Calculated properties

Hg2ReO5 in P-1, No. 2, (11-1) surface / r²SCAN+rVV10 / VBM depth below vacuum 7.40 eV
NdSc(PO4)2 in I-4m2, No. 119, (100) surface / r²SCAN (remark: 4f levels left out) / VBM depth below vacuum 7.46 eV
ordered ZnGe0.5Si0.5N2 in P2_1, No. 4, (101) surface / r²SCAN / VBM depth below vacuum 5.10 eV
4H-silicon carbide, (11-20) surface / r²SCAN / VBM depth below vacuum 5.60 eV; vs lab value: SiC (phase not stated): ionisation energy 6.5 eV (approximate value)
Ge2SiAs3 in C2/m, No. 12, (20-1) surface / r²SCAN+D4 / VBM depth below vacuum 5.25 eV
YF3 (yttrium trifluoride) in Pm-3m, No. 221, (100) surface / r²SCAN / VBM depth below vacuum 9.42 eV
AgIn3P2Te2 in P-4m2, No. 115, (001) surface / r²SCAN+rVV10 / VBM depth below vacuum 5.41 eV
Tl3AsSe4 in Pnma, No. 62, (010) surface / r²SCAN / VBM depth below vacuum 5.05 eV